compound	case	method	remark	result
Ta(110) (clean surface)	ordered monolayer of the thiol C4H10S (R-SH → RS* + ½ H2, R = butyl), surface density 5.21 molecules per nm², 2 in each cell	rev-vdW-DF2	this kind of calculation missed its lab check; such changes were mostly too negative	coating-induced work function change -2.59 eV
W(110) (clean surface)	ordered monolayer of the thiol C11H22S (R-SH → RS* + ½ H2, R = undec-10-enyl), surface density 4.04 molecules per nm², 2 in each cell	optB88-vdW on rev-vdW-DF2 geometries	this kind of calculation missed its lab check; such changes were mostly too negative; noisy by about 0.05 eV	coating-induced work function change -1.72 eV
bare wurtzite ZnO(10-10)	ordered monolayer of the thiol C4H10S (R-SH → RS* + H*, R = butyl, H* on a surface anion), 2.98 molecules per nm², 1 per cell	optB88-vdW on rev-vdW-DF2 geometries	this kind of calculation missed its lab check; such changes were mostly too negative	work function shift ΔΦ on coating (vacuum-level step, excluding band bending) -1.51 eV
bare Cu(111)	ordered monolayer of the carboxylic acid C13H26O2 (R-COOH → RCOO* + ½ H2, R = dodecyl), 5.21 molecules per nm², 2 per cell	BEEF-vdW on rev-vdW-DF2 geometries	this kind of calculation missed its lab check; such changes were mostly too negative	coating-induced work function change -0.86 eV
bare Mo(110)	ordered monolayer of the phosphonic acid C10H6F17O3P (R-PO(OH)2 → RPO3* + H2, R = 1H,1H,2H,2H-perfluorodecyl), 2.38 molecules per nm², 1 per cell	BEEF-vdW on rev-vdW-DF2 geometries	this kind of calculation missed its lab check; such changes were mostly too negative	coating-induced work function change -0.34 eV
Au(111) (clean surface)	ordered monolayer of the phosphonic acid C6H7O3P (R-PO(OH)2 → RPO3H* + ½ H2, R = phenyl), surface density 4.58 molecules per nm², 2 in each cell	optB88-vdW on rev-vdW-DF2 geometries	this kind of calculation missed its lab check; such changes were mostly too negative; noisy by about 0.05 eV; without the herringbone reconstruction	coating-induced work function change -1.21 eV
bare monoclinic HfO2(-111)	ordered monolayer of the carboxylic acid C5H10O2 (R-COOH → RCOO* + H*, R = butyl, H* on a surface anion), 4.58 molecules per nm², 2 per cell	optB88-vdW on rev-vdW-DF2 geometries	this kind of calculation missed its lab check; such changes were mostly too negative	work function shift ΔΦ on coating (vacuum-level step, excluding band bending) -1.54 eV
bare Co(0001)	ordered monolayer of the thiol C11H24S (R-SH → RS* + ½ H2, R = undecyl), 3.81 molecules per nm², 1 per cell	BEEF-vdW on rev-vdW-DF2 geometries	this kind of calculation missed its lab check; such changes were mostly too negative	coating-induced work function change -1.57 eV